Computed values

compound; space group; functional; remark; highest Γ-point phonon frequency [cm⁻¹]
ZnMn4F10; R-3m; r²SCAN+U; "has imaginary modes; without LO-TO splitting"; 428